Calculated properties

formula  symmetry  system  theory  E_form [eV]
FePd9Ag2  P4/mmm, #123  neutral iron-on-silver antisite defect (FeAg), 24-atom cell, from the pure elements  PBEsol  -0.13